Simulation summary

According to LAK on r2SCAN geometries, a Zn atom (bonded to 4 O; 3.00 Å from the defect) at interstitial H (charge -1; as a hydroxyl; nearest metals Ga at 2.4 Å, In at 2.6 Å, In at 2.6 Å, Zn at 3.0 Å and Ga at 3.2 Å) in melt-quenched amorphous InGaZnO4 (quench rate 270 K/ps) (remark: such values missed their lab check; a learned potential made the glass; it may ionize in a larger cell; metals trap two of the electrons, and in HSE06 such forms are almost never as stable as charge +1; includes a lasting rearrangement of the glass) has a quadrupole coupling C_Q of ⁶⁷Zn of 19.7 MHz.